Computed values

LiCdVO4 [Cmcm]; TASK; computed offset of the lowest direct gap above the band gap from the TASK meta-GGA: 0.00 eV
Li2CaSnS4 [No. 121]; TASK; computed offset of the lowest direct gap above the band gap from the TASK meta-GGA: 0.00 eV
AgGaSiSe4 [No. 82]; TASK; computed offset of the lowest direct gap above the band gap from the TASK meta-GGA: 0.23 eV
silver hexacyanoiridate [No. 162]; TASK; computed offset of the lowest direct gap above the band gap from the TASK meta-GGA: 0.13 eV